Calculated properties

According to DFT (r2SCAN), a Ga atom (bonded to 4 O; 3.46 Å from the defect) at an O vacancy holding two H (charge 0; as two H on metals; the missing O was bonded to 1 In, 2 Ga and 1 Zn; nearest metals Ga at 1.8 Å, Ga at 2.1 Å, In at 2.1 Å, Zn at 2.6 Å and Zn at 3.6 Å) in amorphous In-Ga-Zn-O (In:Ga:Zn = 1:2:1) (remark: such values missed their lab check; a learned potential made the glass) has a quadrupole coupling C_Q of ⁷¹Ga of -22.9 MHz and a field-gradient asymmetry η of 0.79. At the transition-state theory on r²SCAN+rVV10 (no better than guessing on published processes) level, the initial uptake of tetrakis(tert-butoxo)hafnium with no inhibitor on bare Cu(111) versus amorphous HfO2 with 6.7 OH per nm² (precursor at 10 Pa) (remark: this method missed its lab check on sticking probabilities; first steps on ideal surfaces, not a film's selectivity; one patch of a glass that a learned potential made; the limits are for a further step that takes 1 s or no time; this approach missed its lab check on selectivity) shows a lower limit of log10 of the uptake rate on Cu(111) over that on HfO2 (350 °C) of -3.9 and a upper limit of log10 of the uptake rate on Cu(111) over that on HfO2 (350 °C) of -0.2. According to r²SCAN on r²SCAN+rVV10 geometries, intact adsorbed MgCp2 on amorphous HfO2 with 6.7 OH per nm² (coverage 0.84 per nm²) (remark: one small patch, and a learned potential made the glass; partly dissociated, with a bond stretched by over 18%) has a shift of the vacuum level by the adsorbate (relative to the adsorbate-free surface) of 0.96 eV. At the r²SCAN+rVV10 level, the reaction O-H* + WF6 → O-WF5* + HF on disordered RuO$_{2}$ layer on Ru(0001), with 3.8 OH per nm² (a model of ruthenium's native oxide) (1.57 nm² cell) (remark: this method missed its lab check on barriers; a lower path may exist; includes a rearrangement of the surface; one patch of a glass that a learned potential made) shows an activation barrier (from the adsorbed state) of 1.10 eV. According to DFT (r2SCAN), a Zn atom (bonded to 4 O; 3.51 Å from the defect) at an O vacancy holding two H (charge +2; as one H on metal and a hydroxyl; the missing O was bonded to 4 Zn; nearest metals Zn at 2.1 Å, Zn at 2.2 Å, Zn at 2.3 Å, Zn at 2.8 Å and Zn at 3.7 Å) in Ga-Zn-O in the amorphous phase (Ga:Zn at. ratio 1:5) (remark: such values missed their lab check; a learned potential made the glass) has a quadrupole coupling C_Q of ⁶⁷Zn of 14.2 MHz and a field-gradient asymmetry η of 0.71. According to transition-state theory on CCSD(T)//PBE0-D3(BJ), the gas-phase reaction BCl2(NHtBu) → BCl2(NH2) + Me2C=CH2 (remark: not checked against measurements) has a log10 of the high-pressure rate constant in s⁻¹ (200 °C) of -19.7, a log10 of the high-pressure rate constant in s⁻¹ (300 °C) of -13.7 and a log10 of the high-pressure rate constant in s⁻¹ (400 °C) of -9.5. At the transition-state theory on r²SCAN+rVV10 level, bis(ethylcyclopentadienyl)ruthenium adsorbed on a full inhibitor layer of pivalic acid (bound by tBuCOOH → C5H9O2* + ½ H2; 3.8 per nm²) on clean Ru(0001) surface (1.57 nm² cell, gas at 10 Pa) (remark: not checked against measurements; with estimated vibrations) shows a log10 of the equilibrium fractional coverage by the intact molecule, ignoring reactions (250 °C) of -8.7. At the LAK ΔSCF on r²SCAN geometries level, an N atom (bonded to 1 Al at 1.83 Å and 4 Ta at 2.13 to 2.16 Å; bonded to the added Al; 1.5 Å into the electrode from the electrode's outer plane) at Al on Ta's site (0.3 Å outside the electrode's outer plane) in a stack of TaN(001)/a-Al$_{2}$O$_{3}$/TaN(001) (+4.8 O/nm²) (remark: atoms' shifts narrowly missed their lab check; one small model of the interface; the stack has a lower, rebuilt form) shows a core-level N 1s binding-energy shift (relative to the same atom without the defect) of -1.12 eV. According to rev-vdW-DF2, CH$_{2}$CHCH(ads) on NiSi$_{2}$(111) with Si termination (remark: this method missed its lab check) has a formation energy (against CH4(g) and H2(g)) of 2.73 eV. According to r²SCAN+rVV10, the band of the umbrella of SiH3 bonded to Sn (one mode per cell) at the reacting site after the step SiH4(g) → SiH3* + H* (at the two atoms of one dimer (bare Si and bare Sn)) on clean Si(001)-2×1 (2.4 nm² cell) (remark: not checked against measurements; this method's intensities are noisy on Si and Ge, and weak ones by twofold or more; the product may have lower forms) has an infrared intensity (per cell, field normal to the surface) of 150 km/mol. According to DFT (r2SCAN), Bi at the Σ7 (321)[-111] symmetric tilt grain boundary in fcc Au (substituting for Au 0.6 Å from the boundary plane, one solute atom per 0.95 nm²) (remark: this method missed its lab check) has a segregation energy from a substitutional site in bulk Au (negative if bound) of -0.40 eV. According to LAK, H on O's site in a stack of monoclinic HfO2(010) between W(110) electrodes (1.5 Å from the electrode's outer plane at interface 1, at a site bonded to 1 Hf + 2 W, 9.4×10¹³ per cm²) (remark: one site in one model; includes another atom's leaving its site; only its sign was checked against measurements) has a shift of the electron barrier (positive if the effective work function rises) of -0.02 eV. At the vdW-DF2 level, atomic N adsorbed on bare β-Mo$_{2}$N(001) (coverage 0.69 per nm²) (remark: the surface is metastable, as it has a lower form) shows a shortest bond from adsorbate N to surface Mo of 2.15 Å. According to harmonic transition-state theory on rev-vdW-DF2, the reaction SiICH2CHCH2* → CH2CHCH2* + SiI* on Ni/Si-terminated NiSi(111) (remark: this method missed its lab check on barriers; the surface itself rearranges) has a log10 of the forward rate constant in s⁻¹ (200 °C) of 3.9, a log10 of the forward rate constant in s⁻¹ (300 °C) of 5.6 and a log10 of the forward rate constant in s⁻¹ (400 °C) of 6.9. At the LAK on r²SCAN geometries level, an O atom (bonded to 2 In and 1 Ga; to 3 In and 1 Ga without the defect; 2.60 Å from the defect) at an O vacancy (charge +2; the missing O was bonded to 1 In, 1 Ga and 1 Zn; nearest metals Ga at 2.1 Å, In at 2.5 Å, Zn at 2.5 Å, In at 3.3 Å and Ga at 3.4 Å) in low-density a-InGaZnO$_{4}$ (ρ = 4.75 g/cm³) (remark: such values missed their lab check; a learned potential made the glass) shows a quadrupole coupling C_Q of ¹⁷O of 5.25 MHz. At the r²SCAN+rVV10 level, a C atom (in C6H15NSi; bonded to 3 H and C; one of 4 alike) of reacted SiH3(NiPr2) (split into C6H15NSi (on Co) and 2 × H (on Co)) on clean Co(0001) surface (coverage 1.19 per nm²) (remark: other products may be lower) shows a bond length C-H of 1.09 Å, a bond length C-C of 1.52 Å and a height above the adsorbate-free surface's top heavy atom of 4.5 Å. According to HSE06 on r²SCAN+rVV10 geometries, polar orthorhombic HfO$_{2}$ (space group Pca2_1) with 6.25% of the cations replaced by Al and 6.25% by Ta (stress-free, one quasi-random Hf28Al2Ta2O64 cell, lowest unconstrained path found for polarization reversal in 32 formula units) has a theoretical band gap (at the transition state) of 5.6 eV. At the scalar-relativistic ωB97M-V level, a neutral Se atom interacting with a neutral Hf atom in vacuum (lowest electronic state found, relative to the separate atoms) (remark: not checked against measurements; lacks spin-orbit coupling, which matters here) shows an interaction energy (1 Å apart) of 192.6 eV, an interaction energy (1.1 Å apart) of 122.6 eV, an interaction energy (1.2 Å apart) of 79.05 eV, an interaction energy (1.3 Å apart) of 51.66 eV, an interaction energy (1.4 Å apart) of 32.98 eV and an interaction energy (1.5 Å apart) of 19.72 eV. According to optB88-vdW on rev-vdW-DF2 geometries, an ordered monolayer of the sulfonic acid C12H26O3S (R-SO3H → RSO3* + H*, R = dodecyl, H* on a surface anion) on clean monoclinic ZrO$_{2}$($\bar{1}$11) (4.51 molecules per nm², 2 per cell) (remark: this kind of calculation missed its lab check; such changes were mostly too negative) has a change in work function on coating (the step in the vacuum level, with no band bending) of -0.43 eV. At the transition-state theory with Eckart tunneling on PBE0-D3(BJ)//ωB97X-D3(BJ) level, the abstraction reaction MoF$_{6}$ + H → MoF$_{5}$ + HF in the gas phase (remark: not checked against measurements) shows a log10 of the rate constant in cm³ molecule⁻¹ s⁻¹ (100 °C, high-pressure limit) of -12.3, a log10 of the rate constant in cm³ molecule⁻¹ s⁻¹ (200 °C, high-pressure limit) of -11.8, a log10 of the rate constant in cm³ molecule⁻¹ s⁻¹ (300 °C, high-pressure limit) of -11.3 and a log10 of the rate constant in cm³ molecule⁻¹ s⁻¹ (400 °C, high-pressure limit) of -11.0. According to DFT (r2SCAN), an O atom (bonded to 4 In at 2.11 to 2.24 Å) in amorphous In$_{2}$O$_{3}$ (defect-free, quenched sample 2) (remark: such values missed their lab check; a learned potential made the glass) has a quadrupole coupling C_Q of ¹⁷O of 2.49 MHz and a field-gradient asymmetry η of 0.40. At the HSE06 + Boltzmann transport with a constant mean free path level, tetragonal LaCu$_{4}$P$_{3}$ in P4/nmm (r2SCAN structure) (remark: not checked against measurements) shows a transverse orbital magnetoresistance Δρ/ρ (averaged over three axes, with field times mean free path at 100 T nm) of 4.3 %, a transverse orbital magnetoresistance Δρ/ρ (averaged over three axes, with field times mean free path at 1000 T nm) of 73 %, a longitudinal orbital magnetoresistance Δρ/ρ (averaged over three axes, with field times mean free path at 100 T nm) of 1.2 % and a longitudinal orbital magnetoresistance Δρ/ρ (averaged over three axes, with field times mean free path at 1000 T nm) of 11 %. According to RPBE//rev-vdW-DF2, SiBr$_{2}$* → SiBr* + Br* on Si-terminated C54-TiSi$_{2}$(111) (17.6 preadsorbed Si/nm²) (1.36 nm² cell) (remark: not checked against measurements; the surface itself rearranges; the layer rearranges into a lower form than its reference; the layer has a lower arrangement that the search missed; the search may have missed a lower arrangement of the layer) has a reaction energy (each species adsorbed separately) of -0.16 eV. At the RPBE//rev-vdW-DF2 level, the elementary step cyclo[CCCHCHCHCH]* ⟶ CCHCHCHCHC* on the Si-terminated (110) facet of Mo$_{3}$Si shows an activation barrier from the adsorbed reactant of 1.54 eV. At the ωB97M-V//ωB97X-D3(BJ) level, the gas-phase reaction Ru(C2H5)Cp(CO)2 + SiF(OSiH3)3 → RuCpF(CO)2 + Si(OSiH3)3(CH2CH3) (second reactant: a molecular model of a fluoride; surface modeled: silica) (remark: not checked against measurements; part of the path wasn't followed, so the barrier may be higher) shows an activation enthalpy at 298 K (from separated reactants, singlet path) of 181.8 kJ/mol. According to DFT (r2SCAN), an isolated [010] wire in vacuum, 1.06 nm in diameter, of orthorhombic rhodium silicide (RhSi) in Pnma (20 atoms per repeat, as Rh10Si10) (remark: this method missed its lab check on elements' work functions; partly reconstructed from the ideal cut) has a work function of 4.47 eV. At the DFT (PBEsol) level, P substituting for Ir at the Σ3 (111)[1$\bar{1}$0] symmetric tilt grain boundary in IrAl with the CsCl structure (one solute atom per 0.62 nm²) (remark: not checked against measurements) shows a segregation energy from a substitutional site in bulk IrAl (negative if bound) (most stable site) of -1.75 eV. At the DFT (r2SCAN) level, substitutional N on the O site in amorphous In-Zn-O (In:Zn = 5:1) (at an O site originally bonded to In at 2.06 Å, In at 2.13 Å, In at 2.24 Å) (remark: a learned potential made the glass; not checked against measurements, and a related check on crystals missed; one site in one model; includes a lasting rearrangement of the glass; in a larger cell the conduction band may take its electrons) shows a transition level above valence band (+1/-1) of 1.19 eV. According to HSE06 on r²SCAN geometries (VASP), Bi on Ge's site at the intrinsic stacking fault on (111) in Ge in Fd-3m (charge +1, relative to its site in the bulk) (remark: not checked against measurements) has a site energy (0.4 Å from the fault's middle, in hexagonal stacking) of -0.067 eV and a site energy (2.9 Å from the fault's middle, in hexagonal stacking) of -0.049 eV. According to LAK with a full core hole on r²SCAN geometries, an O atom (neighbours Ga at 1.83 Å (which has 4 O), Ga at 1.86 Å (5 O), Zn at 2.11 Å (5 O); 3.39 Å from the defect) at an O vacancy (charge 0; the missing O was bonded to 2 In and 2 Zn; nearest metals In at 2.0 Å, In at 2.2 Å, Zn at 2.6 Å, Zn at 3.1 Å and In at 3.7 Å) in amorphous In-Ga-Zn-O (In:Ga:Zn = 2:1:2) (remark: such values missed their lab check; a learned potential made the glass; it may ionize in a larger cell) has a shift of the onset of the O K-edge absorption (relative to the same atom without the defect) of 0.10 eV and a shift of the centroid of the O K-edge absorption (relative to the same atom without the defect) of 0.14 eV. At the RPBE level, diffusion of the pair of substitutional Si and a vacancy on Ti sites along the Σ5 (210)[001] symmetric tilt grain boundary in rock-salt TiN (remark: not checked against measurements) shows a migration barrier (along [1-20]) of 3.03 eV. According to HSE06 on r²SCAN geometries, an O atom (bonded to 1 In, 1 Ga and 2 Zn; 2.48 Å from the defect) at interstitial H (charge +1; as a hydroxyl; nearest metals Zn at 2.4 Å, In at 2.5 Å, Ga at 2.6 Å, Ga at 2.9 Å and In at 2.9 Å) in amorphous In-Ga-Zn-O (In:Ga:Zn = 3:1:2) (remark: such values missed their lab check; a learned potential made the glass; includes a lasting rearrangement of the glass) has a quadrupole coupling C_Q of ¹⁷O of 1.76 MHz.